When RhLaB (P63/mmc, no. 194) is calculated with PBE, the magnetization M is 0.00 μB/atom. We ran r²SCAN+U+rVV10 on CrCo2Br6 (Pnn2, no. 34) and found that its magnetization M is 0.00 μB/atom. When Li2MnO2 (Immm) is calculated with r²SCAN, the magnetization M is 0.00 μB/atom. We ran r²SCAN on AcOF (actinium oxyfluoride) (R-3m, no. 166) and found that its magnetization M is 0.00 μB/atom. When Nb2ZrZnN4 (Pnnm, no. 58) is calculated with r²SCAN, the magnetization M is 0.00 μB/atom. We ran r²SCAN on ScAsSe (P4/nmm, no. 129) and found that its magnetization M is 0.00 μB/atom. When Te3O7 (C2, no. 5) is calculated with r²SCAN, the magnetization M is 0.00 μB/atom. We ran r²SCAN on Cu4La5P4O4Cl2 (I4/mmm, no. 139) and found that its magnetization M is 0.00 μB/atom. When La4Sb3 (I-43d) is calculated with PBE, the magnetization M is 0.00 μB/atom. We ran r²SCAN+rVV10 on PtBr4 (platinum(IV) bromide) (C2/c, no. 15) and found that its magnetization M is 0.00 μB/atom. We ran r²SCAN+U on NiY2KO5 (Pnma, no. 62) (remark: the magnetic order is undecided) and found that its magnetization M is 0.11 μB/atom. When Mn3Cu4Sr8O20 (P4/mmm, no. 123) is calculated with r²SCAN+rVV10 (remark: the magnetic order is undecided), the magnetization M is 0.37 μB/atom.